DFT results

Within LDA, WMoS3Te (P3m1) is found to have a calculated band gap E_g of 0.2 eV.
Within AM05, CaAgCoAs2 (I-4m2) (-1.5% biaxial strain in the (001) plane, other dimensions held) is found to have a calculated band gap E_g of 0.0 eV.